{"compound": "La6SiN4", "space_group": "Cmcm", "method": "r2SCAN meta-GGA", "elastic constant C44 [GPa]": 43.6, "elastic constant C55 [GPa]": 47.0, "elastic constant C66 [GPa]": 48.8}
{"compound": "SnP15", "space_group": "#2", "method": "r2SCAN+rVV10", "elastic constant C45 [GPa]": -1.2, "elastic constant C46 [GPa]": -3.6, "elastic constant C56 [GPa]": -2.6}
{"compound": "CaAl2Si6O16", "space_group": "#1", "method": "r2SCAN meta-GGA", "elastic constant C24 [GPa]": 1.4, "elastic constant C25 [GPa]": -17.2, "elastic constant C26 [GPa]": -15.0, "elastic constant C34 [GPa]": -2.7, "elastic constant C35 [GPa]": -11.9, "elastic constant C36 [GPa]": -6.8}
{"compound": "TiSnBi", "space_group": "#70", "method": "r2SCAN meta-GGA", "elastic constant C11 [GPa]": 139, "elastic constant C12 [GPa]": 56.3, "elastic constant C13 [GPa]": 44.6, "elastic constant C22 [GPa]": 131, "elastic constant C23 [GPa]": 53.8, "elastic constant C33 [GPa]": 163}
{"compound": "YNi2Zn9", "space_group": "#141", "method": "r2SCAN meta-GGA", "elastic constant C11 [GPa]": 157, "elastic constant C12 [GPa]": 108, "elastic constant C13 [GPa]": 65.8, "elastic constant C33 [GPa]": 201, "elastic constant C44 [GPa]": 40.0, "elastic constant C66 [GPa]": 40.8}
{"compound": "TeSe2", "space_group": "#166", "method": "r2SCAN+rVV10", "remark": "elastically unstable", "elastic constant C11 [GPa]": 74.3, "elastic constant C12 [GPa]": 19.1, "elastic constant C13 [GPa]": 5.0, "elastic constant C33 [GPa]": 30.6, "elastic constant C44 [GPa]": -4.4, "elastic constant C14 [GPa]": 0.9}
{"compound": "HfZr2Fe2Pd2As4", "space_group": "#6", "method": "r2SCAN meta-GGA", "elastic constant C11 [GPa]": 183, "elastic constant C12 [GPa]": 93.4, "elastic constant C13 [GPa]": 73.0, "elastic constant C22 [GPa]": 190, "elastic constant C23 [GPa]": 93.7, "elastic constant C33 [GPa]": 221}
{"compound": "Ti2Co6B", "space_group": "#225", "method": "r2SCAN meta-GGA", "elastic constant C11 [GPa]": 345, "elastic constant C12 [GPa]": 171, "elastic constant C44 [GPa]": 123}
{"compound": "Sc3PdPt2", "space_group": "#164", "method": "r2SCAN meta-GGA", "elastic constant C11 [GPa]": 204, "elastic constant C12 [GPa]": 113, "elastic constant C13 [GPa]": 106, "elastic constant C33 [GPa]": 205, "elastic constant C44 [GPa]": 38.6, "elastic constant C14 [GPa]": 7.7}
{"compound": "Au5Al3", "space_group": "#123", "method": "r2SCAN meta-GGA", "elastic constant C11 [GPa]": 155, "elastic constant C12 [GPa]": 130, "elastic constant C13 [GPa]": 117, "elastic constant C33 [GPa]": 267, "elastic constant C44 [GPa]": 37.3, "elastic constant C66 [GPa]": 17.9}
{"compound": "K5AuP2", "space_group": "#194", "method": "r2SCAN+rVV10", "remark": "elastically unstable", "elastic constant C11 [GPa]": 39.4, "elastic constant C12 [GPa]": 17.7, "elastic constant C13 [GPa]": 6.9, "elastic constant C33 [GPa]": 57.8, "elastic constant C44 [GPa]": -0.6}
{"compound": "CuRuF6", "space_group": "#2", "method": "r2SCAN meta-GGA", "elastic constant C11 [GPa]": 66.9, "elastic constant C12 [GPa]": 6.4, "elastic constant C13 [GPa]": 39.7, "elastic constant C22 [GPa]": 42.6, "elastic constant C23 [GPa]": 24.1, "elastic constant C33 [GPa]": 90.7}
{"compound": "CeMoBO6", "space_group": "#14", "method": "r2SCAN+U", "elastic constant C46 [GPa]": -0.8}
{"compound": "Na6(PO4)2·H2O", "space_group": "#15", "method": "r2SCAN meta-GGA", "elastic constant C44 [GPa]": 25.3, "elastic constant C55 [GPa]": 31.5, "elastic constant C66 [GPa]": 32.1, "elastic constant C15 [GPa]": 3.0, "elastic constant C25 [GPa]": -1.8, "elastic constant C35 [GPa]": -4.5}
{"compound": "C6H5N2NaO6", "space_group": "#5", "method": "r2SCAN+rVV10", "elastic constant C11 [GPa]": 93.2, "elastic constant C12 [GPa]": 15.9, "elastic constant C13 [GPa]": 15.6, "elastic constant C22 [GPa]": 38.9, "elastic constant C23 [GPa]": 11.2, "elastic constant C33 [GPa]": 31.5}
{"compound": "Cu2HgSnSe4", "space_group": "#31", "method": "r2SCAN+rVV10", "elastic constant C44 [GPa]": 16.6, "elastic constant C55 [GPa]": 17.9, "elastic constant C66 [GPa]": 19.2}